According to r2SCAN, Al substituting for Ni in CoPt2NiSi4 (Pm) (1 in 4) has a substitution energy of 1.94 eV.
At the WC level, aluminum at the gallium position in stannite CuZn2GaS4 (substituted fraction x = 1/4) (remark: doubtful: it includes the strain energy of another functional's geometry) shows a substitution energy of -0.95 eV.
At the PET-OMat-S (machine-learned potential) level, arsenic at the selenium position in rock-salt calcium selenide (substituted fraction x = 1/16) shows a substitution energy of 2.51 eV.
At the PBEsol level, germanium at the aluminum position (next to 3 As and 1 P) in ordered AlP0.5As0.5 (R3m) (+0.5% biaxial strain in the (0001) plane (cubic {111}), 1 in 14 substituted) shows a substitution energy of 1.72 eV.
According to rSCAN, zinc at the lithium position in ordered Na0.5Li0.5AlO2 (Pc) (substituted fraction x = 1/4) (remark: doubtful: it includes the strain energy of another functional's geometry) has a substitution energy of 3.85 eV.
At the PET-OMAD-S (machine-learned potential) level, germanium at the silicon position in MoSiAs (P4/nmm) (substituted fraction x = 1/8) shows a substitution energy of 0.54 eV.
According to PET-OMat-S (machine-learned potential), Al substituting for In (next to 3 As and 1 Sb) in In2GaAsSb2 (P3m1) (1 in 8) has a substitution energy of -0.12 eV.
At the PBE level, carbon at the nitrogen position in γ-germanium nitride (substituted fraction x = 1/16) shows a substitution energy of 2.86 eV.
According to PBE, Br substituting for S in CdZn3SeSTe2 (Cm) (1 in 4) has a substitution energy of 0.84 eV.
At the MACE-MPA-0+D3(BJ) (machine-learned potential) level, Sb substituting for Sn in Ba2ZrSnO6 (Fm-3m) (1 in 4) shows a substitution energy of 0.71 eV.
At the PBEsol level, vanadium at the tungsten position in tetragonal tungsten trioxide (P4/ncc) (substituted fraction x = 1/8) (remark: doubtful: the cells may differ in a second way, such as a distortion that only some of them made, so their differences needn't come from the stated change) shows a substitution energy of 1.71 eV.
According to LDA, Ir substituting for Pt in Pt2Si (I4/mmm) (1 in 16) (remark: doubtful: it includes the strain energy of another functional's geometry) has a substitution energy of 0.15 eV.
At the PBEsol level, Li substituting for Cu in NaCu2 (Fd-3m) (1 in 16) shows a substitution energy of -0.02 eV.
At the PBEsol level, gallium at the aluminum position (6-fold site) in Al3S4 (I41/amd) (substituted fraction x = 1/12) shows a substitution energy of 0.61 eV.
At the PET-OMAD-S (machine-learned potential) level, gallium at the lithium position in LiSb (P4/mmm) (substituted fraction x = 1/16) shows a substitution energy of 1.26 eV.
At the r2SCAN level, antimony at the silicon position in LaRuSi (P4/nmm) (substituted fraction x = 1/8) shows a substitution energy of 0.28 eV.
At the PBE level, rhodium at the nickel position (8-fold site) in IrCo2Ni3Al6 (Fmmm) (substituted fraction x = 1/6) shows a substitution energy of -0.78 eV.
According to PET-OMAD-S (machine-learned potential), zinc at the indium position in β-W-type Nb3In (substituted fraction x = 1/8) has a substitution energy of 0.10 eV.
According to PBEsol, iodine at the tellurium position in ordered ZnTe0.25S0.75 (P-43m) (substituted fraction x = 1/4) (remark: doubtful: it includes the strain energy of another functional's geometry) has a substitution energy of 0.81 eV.
At the PBEsol level, indium at the germanium position (next to 4 Ge) in SnGe2 (P3m1) (substituted fraction x = 1/16) shows a substitution energy of 0.17 eV.
At the MACE-MPA-0 (machine-learned potential) level, O substituting for N (next to 2 Nb and 4 Ta) in Ta2NbN3 (Amm2) (1 in 15) shows a substitution energy of -0.43 eV.
According to PET-OMAD-S (machine-learned potential), indium at the silicon position in ordered Ge0.5Si0.5O2 (Cmmm) (substituted fraction x = 1/4) has a substitution energy of 6.29 eV.
At the PBEsol level, Cd substituting for Ga in GaN (P63mc) (under +4.5% of biaxial strain in the (0001) plane, 1 in 18) (remark: doubtful: it includes the strain energy of another functional's geometry) shows a substitution energy of 3.26 eV.
At the PBEsol level, antimony at the mercury position (next to 1 S and 3 Se) in ordered HgS0.5Se0.5 (P3m1) (substituted fraction x = 1/16) shows a substitution energy of 1.14 eV.
At the rev-vdW-DF2 level, S substituting for C (next to 1 Hf, 2 Nb and 3 Ta) in Hf2Ta2NbC5 (C2/m) (1 in 15) (remark: doubtful: it includes the strain energy of another functional's geometry) shows a substitution energy of 0.53 eV.
According to PET-OMat-S+D3(BJ) (machine-learned potential), sulfur at the nitrogen position (site 4 of 4) in In3Al2GaN6 (Cm) (substituted fraction x = 1/24) has a substitution energy of 0.78 eV.
At the PBEsol level, nitrogen at the carbon position in 3C-silicon carbide (substituted fraction x = 1/27) shows a substitution energy of -0.92 eV.
At the MACE-MPA-0+D3(BJ) (machine-learned potential) level, indium at the germanium position in scheelite hafnium germanate (substituted fraction x = 1/4) shows a substitution energy of 2.31 eV.
At the PBE level, iron at the gallium position in ZB gallium arsenide (substituted fraction x = 1/27) (remark: doubtful) shows a substitution energy of 1.73 eV.
According to TPSS, In substituting for Cd in CdHgSeTe (R3m) (1 in 7) (remark: doubtful: it includes the strain energy of another functional's geometry) has a substitution energy of 0.29 eV.
At the LDA level, tantalum at the niobium position in HfNbS4 (P-3m1) (substituted fraction x = 1/4) shows a substitution energy of 0.02 eV.
At the PET-OMAD-S (machine-learned potential) level, sulfur at the selenium position in KMo3Se3 (P63/m) (substituted fraction x = 1/12) shows a substitution energy of -0.31 eV.